First-principles data

When unstrained BaO (Fm-3m) is measured, the band gap is 3.9 eV. At the HSE06 level, rock-salt BaO (space group Fm-3m) (+0.5% biaxial strain in the (001) plane) shows a calculated bandgap of 3.2 eV.

At the PBEsol level, In₃AlS₂Se₄ (space group Cm) (on the lattice of AlGa3S2Se4) shows a calculated bandgap of 1.2 eV.